According to RPA@r2SCAN, ScGaAlInN4 (space group Pm) has a ΔE_mix vs. Pm ScGaAl₂N₄ and Pm ScGaIn₂N₄ of 49.04 meV/atom.